Computed values

Crystal	Space group	Theory	Remark	Mixing energy relative to NbWTe4 and TaWTe4 in the Pmn21 structure [meV/atom]
monoclinic TaNbW2Te8	Pm, no. 6	DFT-PBE	doubtful: it includes the strain energy of another functional's geometry	0.061